formula, space group, case, method, remark, result
monoclinic HfO2, P21/c, "Zr on Hf's site next to interstitial H, net spin 0 μB at charge +1 and 1 μB at charge 0", DD-r²SCAN, one charge is never the lowest (negative U); the host also self-traps holes; such values missed their lab check, emission width at 0 K (hole capture at charge 0) 0.55 eV
β-Si3N4, -, "Ir-on-Si substitution (IrSi), net spin 0 μB at charge +1 and 1 μB at charge 0", HSE06, such values missed their lab check, emission width at 0 K (electron capture at charge +1) 0.52 eV; emission width at 0 K (hole capture at charge 0) 0.50 eV
4H-SiC, -, "Cu-on-Si substitution (CuSi), on the hexagonal site of Si, net spin 1 μB at charge -2 and 0 μB at charge -3", r²SCAN, such values missed their lab check, emission width at 0 K (hole capture at charge -3) 0.33 eV
diamond cubic Si, Fd-3m, "vacancy of Si next to interstitial F, net spin 0 μB at charge +1 and 1 μB at charge 0", HSE06, such values missed their lab check, emission width at 0 K (hole capture at charge 0) 0.06 eV